First-principles data

formula  system  method  remark  result
As-doped ZnTe (F-43m, 6.25% of Te sites substituted, 1.1×10²¹ cm⁻³)  neutral dopant repeated periodically, cell clamped at the dopant-free r2SCAN+rVV10 lattice, SO coupling ignored  HSE06 on r2SCAN geometries  not checked against measurements  number of free holes per dopant 1; theoretical band gap of the undoped host 2.283 eV
1.56 at.% Mg-substituted Ge (Fd-3m, impurity density 6.8×10²⁰ cm⁻³)  periodic dopants in the neutral charge state, undoped r2SCAN lattice vectors, spin-orbit effects omitted, bottom of the conduction band taken at L  HSE06 on r2SCAN geometries  not checked against measurements  number of free holes per dopant 2